Calculated properties

Q: What does GFN1-xTB (tight binding) give for ordered W<sub>0.5</sub>Mo<sub>0.5</sub>S<sub>2</sub> in P-6m2, No. 187 (+1% biaxial strain in the (0001) plane) (remark: doubtful: it relaxed to a cell whose proportions differ from the given one's by over 8%)?
A: The effective mass of electrons is 0.81 m_e.

Q: What does LDA give for MoO<sub>6</sub>Te in P4/mbm, No. 127 (at 15 GPa) (remark: doubtful)?
A: The effective mass of electrons is 0.16 m_e.

Q: What does PBE+D3(BJ) give for B<sub>3</sub>GaN<sub>3</sub>P in Pmm2, No. 25?
A: The effective mass of electrons is 0.55 m_e.

Q: What does GGA-PBEsol give for In<sub>3</sub>N<sub>7</sub>Sc<sub>4</sub> in R-3m, No. 166 (R-3m order with 14% unlike pairs)?
A: The effective mass of electrons is 0.36 m_e.